Computed values

| compound | system | theory | remark | O K-edge XANES peak height (absolute cross section, peak 1 of 2) [Mb] | oxygen K-edge photoabsorption cross section at peak 2 of 2 [Mb] |
|---|---|---|---|---|---|
| low-density a-InGaZnO$_{4}$ (ρ = 5.24 g/cm³) | O atom (neighbours Ga at 1.86 Å (which has 4 O), Zn at 1.99 Å (5 O), Zn at 2.06 Å (5 O), In at 2.34 Å (6 O)), defect-free, melt-quenched sample 5, broadened by 1 eV, energy scale aligned to the experimental peak of ZnO | r2SCAN with half a core hole | not checked against measurements; a learned potential made the glass | 1.17 | 1.11 |
| amorphous In-Ga-Zn-O (In:Ga:Zn = 2:3:1) | O atom (neighbours Ga at 1.87 Å (which has 4 O), In at 2.15 Å (5 O), In at 2.18 Å (6 O); 2.6 Å from the defect) at an O vacancy (charge +2; the missing O was bonded to 1 In and 2 Ga; nearest metals Ga at 2.2 Å, In at 2.3 Å, Ga at 2.4 Å, Ga at 3.4 Å and Zn at 3.5 Å), broadened by 1 eV, energy scale aligned to the experimental peak of ZnO | LAK with a full core hole on r2SCAN geometries | not checked against measurements; a learned potential made the glass | 1.31 | 0.82 |